We ran r²SCAN+U on AuCoO$_{3}$ (P$\bar{1}$) (NM calculation) and found that its ΔH$_{f}$ is -0.63 eV per atom.

When PdAl2O4 (C2/m) is calculated with DFT-r2SCAN, the ΔH$_{f}$ is -2.41 eV per atom.

We ran r²SCAN+rVV10 on In2SnO5 (P-1) and found that its V/N is 12.3 Å³ per atom.

We ran DFT-r2SCAN on LaMo$_{2}$N$_{6}$Y (P4$_{2}$/mnm) and found that its total magnetic moment per atom is 0.00 Bohr magnetons per atom.

When MnN$_{4}$PrZn$_{3}$ (P$\bar{4}$2m) is calculated with DFT-r2SCAN, the density is 5.87 g/cm3, the E$_{hull}$ (compound itself excluded from the hull) is 189 meV atom⁻¹ and the N(E$_{F}$) is 0.45 per eV per atom.

When Fe$_{4}$HfSi$_{2}$ (Pnnm) is calculated with DFT-r2SCAN, the density is 8.37 g/cm3, the E$_{hull}$ (compound itself excluded from the hull) is 42 meV atom⁻¹, the cohesive energy (E$_{coh}$) is 5.28 eV per atom and the N(E$_{F}$) is 0.42 per eV per atom.

When CaO$_{8}$PbSb$_{2}$ (P$\bar{1}$) is calculated with DFT-HSE06, the calculated E$_{gap}$ is 2.09 eV.

We ran DFT-r2SCAN on Fe2Zn2C (P-3m1) and found that its total magnetic moment per atom is 0.64 Bohr magnetons per atom.

We ran DFT-r2SCAN on Mg$_{2}$O$_{5}$Sc$_{2}$ (P2$_{1}$/c) and found that its calculated minimum direct band gap is 3.96 eV.

When C$_{2}$Mn$_{2}$SiTa (P6$_{3}$/mmc) is calculated with DFT-r2SCAN (remark: the magnetic order is undecided), the largest atomic magnetic moment is 2.49 μB, the magnetisation μ$_{0M}$ is 0.00 T, the spin polarization ratio at the Fermi energy (absolute value) is 0.00 % and the min(E$_{non}$-FM) − E$_{FM}$ is -1 meV per magnetic atom.

We ran DFT-PBEsol on B$_{2}$CoNi$_{4}$Pd (Pmn2$_{1}$) and found that its incompressibility is 248 GPa.

When CdTe (Pbam) is calculated with HSE06+D3, the calculated E$_{gap}$ is 1.70 eV. Experimentally, CdTe (phase not stated) has a band gap of 1.5 eV (bulk crystal).